(101̄0) slab in vacuum with 6 cation layers cleaved from bulk wurtzite AlN (space group P6_3mc), 3×2, bare, 1 Ga for Al per cell (92 Å²), dopants in the topmost cation layer | PBEsol on r2SCAN+rVV10 geometries (remark: the same calculation in r2SCAN+rVV10 missed its lab check) | segregation energy from the film's middle (negative if favorable): -0.370 eV per Ga
unsupported 6-cation-layer ZrO₂ (001) slab cleaved from the monoclinic P21/c phase, 2x1 cell, bare film, Ga-doped at 2 Zr sites with 1 O vacancy, cell area 54 Å², dopants in the 2nd cation layer | LDA on r2SCAN+rVV10 geometries (remark: the same calculation in r2SCAN+rVV10 missed its lab check; the doped film is only metastable; the doped film is only metastable with the dopants in the middle) | segregation energy from the film's middle (negative if favorable): -0.229 eV per Ga